Q: What does HSE12 give for C2Mn6O (P-421m)?
A: The calculated band gap is 0.0 eV.